Formula, Space group, Method, Average nearest-neighbor distance around Zr (CN = 10) [Å]
Hf-Zr-Pd-Ag compound HfZrPd3Ag, No. 44, DFT (r2SCAN), 2.854